First-principles data

Task: estimate the DFT (r2SCAN) result for ZrPdPtSi2 in I-4m2.
Answer: average DOS within approximately ±0.4 eV of the Fermi level 0.503 states/eV per atom

Task: estimate the BEEF-vdW result for cubic iron gallium germanide Fe2GaGe in Fm-3m, No. 225.
Answer: average DOS within approximately ±0.4 eV of the Fermi level 1.007 states/eV per atom and highest spin magnetic moment among all atomic sites 0.038 μ_B

Task: estimate the TM result for hexagonal intermetallic AgAu6In in P-6m2, No. 187 (remark: doubtful: the k-mesh, or the interpolation on it, may be too coarse).
Answer: average DOS within approximately ±0.4 eV of the Fermi level 0.270 states/eV per atom

Task: estimate the hybrid DFT (HSE06) result for tetragonal barium magnesium copper antimonide Ba2MgCu3Sb4 in P-4m2, No. 115.
Answer: average DOS within approximately ±0.4 eV of the Fermi level 0.102 states/eV per atom

Q: What does DFT (LDA) give for trigonal vanadium aluminum indium carbide V4AlInC2 in P-3m1, No. 164 ((2+2) SL)?
A: The average DOS within approximately ±0.4 eV of the Fermi level is 0.621 states/eV per atom.

Task: estimate the DFT-PBEsol result for orthorhombic La2Y2GePTe2 in Cmm2, No. 35 ((2+2) SL).
Answer: average DOS within approximately ±0.4 eV of the Fermi level 0.349 states/eV per atom

Q: What does revTPSS give for A15 V3Pt in Pm-3n, No. 223?
A: The average DOS within approximately ±0.4 eV of the Fermi level is 1.226 states/eV per atom.

Q: What does SCAN give for hexagonal scandium selenide ScSe in P63/mmc, No. 194?
A: The average DOS within approximately ±0.4 eV of the Fermi level is 0.502 states/eV per atom.

Q: What does DFT (r2SCAN) give for monoclinic intermetallic MoWPt4Pd4 in P2/m, No. 10 ((1+1) SL)?
A: The average DOS within approximately ±0.4 eV of the Fermi level is 0.732 states/eV per atom.

Task: estimate the DFT (LDA) result for Sr4Hg3Ga in Pmm2.
Answer: average DOS within approximately ±0.4 eV of the Fermi level 0.850 states/eV per atom

Q: What does DFT (r2SCAN) give for monoclinic intermetallic SrCoPdGa in P21/m, No. 11 ((2+2) SL)?
A: The average DOS within approximately ±0.4 eV of the Fermi level is 0.507 states/eV per atom, the spin polarization near the Fermi level is -23.17 % and the highest spin magnetic moment among all atomic sites is 1.724 μ_B.

Q: What does DFT (r2SCAN) give for hexagonal intermetallic Rh6FeIr in P-6m2, No. 187 ((1+1) SL)?
A: The average DOS within approximately ±0.4 eV of the Fermi level is 1.071 states/eV per atom, the spin polarization near the Fermi level is 16.10 % and the highest spin magnetic moment among all atomic sites is 3.436 μ_B.

Task: estimate the WC result for tetragonal intermetallic Os4Al in I4/m, No. 87.
Answer: average DOS within approximately ±0.4 eV of the Fermi level 0.953 states/eV per atom

Q: What does v2-sregTM give for TaMoIrRh in Pmmm?
A: The average DOS within approximately ±0.4 eV of the Fermi level is 0.762 states/eV per atom.

Q: What does hybrid DFT (HSE06) give for orthorhombic intermetallic Ta2NiRh in Pmm2, No. 25 ((3+3) SL)?
A: The average DOS within approximately ±0.4 eV of the Fermi level is 0.638 states/eV per atom.

Q: What does HSEsol give for monoclinic Ti2Co2SiGe in P21/m, No. 11 ((2+2) SL)?
A: The average DOS within approximately ±0.4 eV of the Fermi level is 0.457 states/eV per atom.

Task: estimate the r2SCAN-L result for tetragonal intermetallic FeCo3Al2 in P4/mmm, No. 123.
Answer: average DOS within approximately ±0.4 eV of the Fermi level 0.345 states/eV per atom, spin polarization near the Fermi level 16.22 % and highest spin magnetic moment among all atomic sites 2.833 μ_B

Q: What does mBEEF give for Ta2Rh2CuAu in P4mm (1 + 1 superlattice)?
A: The average DOS within approximately ±0.4 eV of the Fermi level is 0.568 states/eV per atom.

Task: estimate the DFT (LDA) result for tetragonal intermetallic Pd2AlGa in P4/mmm, No. 123 ((1+1) SL).
Answer: average DOS within approximately ±0.4 eV of the Fermi level 0.356 states/eV per atom, shear modulus (VRH average) 40.28 GPa, polycrystalline Young's modulus (Hill) 112.3 GPa, isotropic Poisson ratio (VRH) 0.395, speed of sound (longitudinal, polycrystalline) 5.000 km s⁻¹ and S-wave velocity of the polycrystalline material 2.086 km s⁻¹

Q: What does DFT-PBEsol give for monoclinic intermetallic Y2AuPb in P21/m, No. 11?
A: The average DOS within approximately ±0.4 eV of the Fermi level is 0.803 states/eV per atom.

Q: What does hybrid DFT (HSE06) give for In2SeS in P4/nmm (4 + 4 superlattice) (remark: doubtful: the k-mesh, or the interpolation on it, may be too coarse)?
A: The average DOS within approximately ±0.4 eV of the Fermi level is 0.353 states/eV per atom.

Task: estimate the rev-vdW-DF2 result for rhombohedral niobium tungsten sulfide NbWS4 in R-3m, No. 166 ((1+1) SL).
Answer: average DOS within approximately ±0.4 eV of the Fermi level 0.449 states/eV per atom

Task: estimate the DFT (LDA) result for tetragonal tantalum manganese iron phosphide Ta8MnFeP2 in P422, No. 89 ((1+1) SL).
Answer: average DOS within approximately ±0.4 eV of the Fermi level 0.912 states/eV per atom, spin polarization near the Fermi level -2.23 % and highest spin magnetic moment among all atomic sites 0.320 μ_B

Q: What does MS2 give for PdPbS in Pca21?
A: The average DOS within approximately ±0.4 eV of the Fermi level is 0.254 states/eV per atom.